Calculated properties

| Crystal | Case | Method | Remark | Result |
|---|---|---|---|---|
| hexagonal MoSi2(10-11) surface (Si-terminated) containing one H-on-Mo point defect at a depth of 1.7 Å | H sits at the side of the vacancy, whose formation is included | rev-vdW-DF2 | metastable, as the impurity lies lower away from the site | Δz of H from the topmost clean-surface atoms (positive outward) -0.73 Å; off-center displacement of H 1.98 Å; shortest H–Mo distance 1.80 Å; shortest H–Si distance 1.87 Å; net Bader charge of H -0.36 e; Δr_max (host atoms) 0.28 Å |
| atomic H on the TiN(100) surface | 1.4 H atoms/nm², most stable site | rev-vdW-DF2 | run without spin, though it may be magnetic | Δz of H from the topmost clean-surface atoms (positive outward) 1.82 Å; shortest H–Ti distance 1.77 Å; net Bader charge of H -0.48 e |
| H at the transition state for diffusion into the stepped Rh(211) surface | the most weakly bound atom of an adsorbed layer of 9.9 H atoms/nm² (7 per cell), with the others left on the surface, between its most stable site up to 2.15 Å deep and that 2.15 to 4.3 Å deep | rev-vdW-DF2 | - | Δz of H from the topmost clean-surface atoms (positive outward) -2.49 Å; shortest H–Rh distance 1.68 Å; r(H···H) to the closest other H in the layer 4.00 Å; net Bader charge of H -0.10 e |